Calculated properties

acid-promoted hydrolysis of the Ge–N linkage in Ge(OH)3-NHGe(OH)3, a molecular model of surface-oxidised germanium nitride, by H3O⁺ in the aqueous phase, associative pathway, 3 additional explicit waters, etchant concentration 1 mol/L by PBE0-D3(BJ)/SMD//B3LYP-D4 (remark: this method missed its lab check) -> reactant-complex free energy at 25 °C, referenced to the free reactants 9.2 kJ mol⁻¹, G(TS1) − G(separated reactants) for Ge–O formation at 25 °C 25.6 kJ mol⁻¹, Gibbs free energy of the intermediate (adduct) relative to the separated reactants at 25 °C 12.4 kJ mol⁻¹, Gibbs free energy of TS2 (Ge–N bond cleavage with H transfer) relative to the separated reactants at 25 °C 36.0 kJ mol⁻¹, Gibbs free energy of the product complex relative to the separated reactants at 25 °C -28.1 kJ mol⁻¹
bulk ZnCl2 [Pna21], etch reaction ZnCl2(s) + CH4(g) → ZnCl(CH3)(g) + HCl(g) by rev-vdW-DF2//r2SCAN+rVV10 (remark: only r2SCAN+rVV10 has a lab check's verdict) -> overall ΔE per removed atom 2.56 eV
α-cristobalite SiO2(101) slab with single (Q3) silanols at a coverage of 4.9 nm⁻², Hf atom (in C4H11HfO3; bonded to 3 O, and to 2 O of the surface) of the adsorbed product of the step O-Hf(OEt)3* + H2O → O-Hf(OH)(OEt)2* + EtOH (earlier: Hf(OEt)4 monomer binds at O-H and loses OEt as EtOH), adsorbed at an areal density of 0.61/nm² by HSE06 ΔSCF on r2SCAN+rVV10 geometries (remark: not checked against measurements; the product may have lower forms; less sure for a transition metal in a compound) -> core-level Hf 4f7/2 binding-energy shift (relative to Hf bonded to 4 O in gaseous Hf(OEt)4) 0.92 eV
F/Ge(100), coverage 7.8 F nm⁻², adsorbed on the clean p(2×2) buckled-dimer reconstruction, reaction 1/2 F2(g) → F(surface), 1.28 nm² slab cell by RPBE//r2SCAN+rVV10 (remark: r2SCAN+rVV10 missed its lab check on metals; a rebuilt layer, which a real surface needn't reach) -> integral reaction energy at this coverage, averaged from zero coverage -3.20 eV, mean energy change of the reaction on going from 6.2 nm⁻² to this coverage -2.87 eV
O vacancy in the vicinity of the a-InGaZn4O7/a-Al2O3 interface, 5.0 Å from interface 1 in a-InGaZn4O7, coordinated by 1 Ga and 3 Zn by DFT-r2SCAN (remark: one site in one model; shallow levels aren't counted; includes a wider rearrangement of the stack; a lower structure may be missing) -> stable charge state at the a-InGaZn4O7 VBM 2 e, most stable charge state when EF lies at the CBM of a-InGaZn4O7 0.00 e
clean GaP(001)-2×4 with mixed dimers, reaction GaCl(g) → GaCl* (adsorption of a growth species), A_cell = 2.36 nm² by r2SCAN+rVV10 (remark: a bond of the slab itself opens; charges from the smooth valence density) -> Bader charge of the adsorbed Ga atom 0.76 e, Bader charge of the adsorbed Cl atom -0.61 e
all-amorphous Hf0.5Zr0.5O2-on-SiO2 stack, O atom (bonded to 1 Si at 1.59 Å and 1 Hf at 2.04 Å with an angle of 127°; 0.5 Å into the amorphous Hf0.5Zr0.5O2 from the interface) in a stack by HSE06 ΔSCF (remark: atoms' shifts narrowly missed their lab check; one small model of the interface) -> O 1s BE shift (reference: mean peak position inside the amorphous Hf0.5Zr0.5O2 film) 0.35 eV
a-Ga-Zn-O (cation ratio Ga:Zn = 1:5), Ga atom (bonded to 4 O; 3.76 Å from the defect) at an O vacancy (charge 0; the missing O was bonded to 1 Ga and 2 Zn; nearest metals Ga at 1.6 Å, Zn at 1.7 Å, Zn at 2.4 Å, Zn at 2.8 Å and Zn at 2.8 Å) by DFT-r2SCAN (remark: such values missed their lab check; a learned potential made the glass) -> C_Q(⁷¹Ga) -13.2 MHz, asymmetry parameter η of the electric field gradient tensor 0.66
bcc W(110)/W(110) interface with 7 × 10¹⁴ N atoms/cm² between the two sides, bottom layer named first, in-plane close-packed directions parallel by DFT-r2SCAN (remark: this method missed its lab check; an idealized interface) -> W_sep,min 4.25 J m-2
2H-tungsten disulfide, Ir incorporated on the W sublattice by DD-RSH-CAM -> zero-phonon line for electron capture in charge state 0 0.86 eV, reorganisation energy λ for electron capture by a centre of charge 0 0.15 eV, mean phonon energy ħω for electron capture at q = 0 19 meV, Huang–Rhys factor S (lower bound, electron capture, q = 0) 7.6, classical barrier height Eb for radiationless electron capture at defect charge 0 0.89 eV, vertical emission energy for radiative electron capture by the 0 state 0.72 eV
IrAl [Pm-3m], free-standing [110] nanowire (d = 0.49 nm), 6 atoms per unit cell, composition Al3Ir3, T = 300 K, transport along the wire axis by PBEsol on rescaled r2SCAN geometries (remark: not checked against measurements; functionals differ widely on its moments; its moments gain little, and may vanish with more k-points; gapped, so only thermal carriers conduct and the value is very unsure) -> G_ball 1.68 G₀, G_ballistic/A 0.686 ×10¹⁵ S/m², ballistic conductance per unit area relative to bulk 2.14, CRTA conductivity divided by the bulk value at identical τ 0.984
5-atom Cu cluster on Ru(0001), with a full layer of H in fcc hollows, lowest-energy structure found, unreacted with the surface by r2SCAN+rVV10 (remark: this method missed its lab check) -> energy released per atom when isolated adatoms aggregate into the cluster (positive if exothermic) 0.47 eV, E_f/atom, referenced to the bulk metal 0.85 eV, binding energy per atom relative to free atoms (positive = bound) 3.28 eV
hydrogen transfer from adsorbed CNH2 to the Si-terminated (10-11) surface of hexagonal MoSi2 to form adsorbed CNH by rev-vdW-DF2 (remark: this method missed its lab check; the barrier may be too low, as DFT didn't follow the whole path) -> activation barrier relative to the adsorbed reactant 1.12 eV
gas-phase dissociative electron attachment e⁻ + Si(O)MeCl → Si(O)Me + Cl⁻ by B2GP-PLYP-D3(BJ)//ωB97X-D3(BJ) (remark: not checked against measurements) -> 0 K thermochemical threshold energy 0.99 eV
nickel monosilicide [Pnma], chemical (antisite) disorder, chemical long-range order 0.50 on a scale from 0 for random to 1 for ordered by DFT-PBEsol (remark: the lattice partly rebuilt itself on relaxing; a cell changed shape, which a film might not allow) -> atomic RMSD from ideal lattice sites 0.94 Å, largest principal strain against the perfect crystal at equal volume (in any cell, uncertain by up to 2 points) 15.7 %
α-silicon nitride, Pt interstitial by DFT-r2SCAN (remark: the spin is unsure; a lower state may be missing) -> m_loc(Pt), q = +1, PAW-sphere projection 0.67 Bohr magnetons, m_loc(Pt), q = -1, PAW-sphere projection 0.44 Bohr magnetons